{"compound": "α-cristobalite SiO2(101) with 4.9 single silanols per nm²", "system": "band of the O-C stretch of CH3 bonded to O (the lower in wavenumber of 2 such; one mode per cell) at the reacting site after the step Hf-O-H* + Ti(OMe)4 → Hf-O-Ti(OMe)3* + MeOH (earlier: HfCl4 binds at O-H and loses Cl as HCl, then H2O replaces the grafted group's Cl with OH, releasing HCl (three times)), 1.6 nm² cell", "method": "DFT-PBEsol", "remark": "not checked against measurements; the product may have lower forms; rough, from few k-points", "IR intensity per cell summed over both in-plane directions [km/mol]": 220}